* ZnIn₂ in #140: r²SCAN bulk modulus 50 GPa